We ran r2SCAN on Ti$_2$SiGe (space group C2/m) (+2.4% biaxial strain in the (001) plane) (remark: doubtful) and found that its elastic strain energy is 9.310 meV per atom. We ran PET-OMat-S (machine-learned potential) on Na2MgSe2 (space group Ibam) (+1.2% uniaxial strain along [001]) and found that its elastic strain energy is 0.280 meV per atom and its uniaxial stress (tension positive) is 0.287 GPa.